DFT results

At the HLE17 level, ordered MgSe₀.₅Te₀.₅ [I-42d] (+0.75% biaxial strain in the (100) plane) shows a calculated minimum direct band gap of 3.243 eV. Experimentally, BaTiO3 (tetragonal, P4mm) has a smallest direct gap of 3.13 eV (single crystal, 298 K, from k^2 extrapolation, optical absorption edge). According to GGA-PBEsol, barium metatitanate [P2₁/m] has a calculated minimum direct band gap of 4.014 eV. According to GGA-PBEsol, Au₂TiF₆ [P-31m] (on the lattice of Ag2TiF6) has a calculated minimum direct band gap of 0.682 eV. According to evGW0@r2SCAN, Ca₃S₂Se [Immm] has a calculated minimum direct band gap of 4.790 eV. As measured, unstrained GaS (P63/mmc) has a smallest direct gap of 2.83 eV (single crystal, 298 K, peak position, possibly excitonic, reflection peak). At the SG4 level, β-gallium monosulfide [P6₃/mmc] (+2.25% shear strain between [1-100] and [11-20]) shows a calculated minimum direct band gap of 1.738 eV. According to vdW-DF-cx, iodine(I) chloride [P2₁/c] has a calculated minimum direct band gap of 1.496 eV. According to HSEsol, Cu₂GaAlO₄ [P-3m1] has a calculated minimum direct band gap of 3.852 eV. According to PBEsol+D3(BJ), AgZn₂I₅ [P1] (at 1.5 GPa) has a calculated minimum direct band gap of 2.184 eV.